DFT results

compound	symmetry	theory	result
Mg2MnCr3S8	R-3m	r2SCAN	average QTAIM charge of Mg 1.67 e; average QTAIM charge of Mn 1.36 e; average QTAIM charge of Cr 1.44 e; average QTAIM charge of S -1.13 e
RbC$_{4}$O$_{3}$SF$_{9}$	P2$_{1}$/c, #14	r2SCAN+rVV10	average QTAIM charge of Rb 0.92 e; average QTAIM charge of C 1.43 e; average QTAIM charge of O -1.40 e; average QTAIM charge of S 3.48 e; average QTAIM charge of F -0.66 e
Ag$_{5}$Ga$_{2}$	C2/c, #15	r2SCAN	average QTAIM charge of Ag -0.09 e; average QTAIM charge of Ga 0.23 e
WPd$_{12}$Al$_{3}$	P4/mmm, #123	r2SCAN	average QTAIM charge of W 1.18 e; average QTAIM charge of Pd -0.52 e; average QTAIM charge of Al 1.70 e
Ca$_{3}$Sb$_{4}$	Cmcm, #63	r2SCAN+rVV10	average QTAIM charge of Ca 1.39 e; average QTAIM charge of Sb -1.05 e
YScAl2	Fm-3m	r2SCAN	average QTAIM charge of Y 1.29 e; average QTAIM charge of Sc 1.32 e; average QTAIM charge of Al -1.30 e
TlBaTeBr	R$\bar{3}$m, #166	r2SCAN+rVV10	average QTAIM charge of Tl 0.41 e; average QTAIM charge of Ba 1.49 e; average QTAIM charge of Te -1.10 e; average QTAIM charge of Br -0.79 e
PdCu$_{5}$Al$_{2}$	Pbam, #55	r2SCAN	average QTAIM charge of Pd -1.31 e; average QTAIM charge of Cu -0.40 e; average QTAIM charge of Al 1.65 e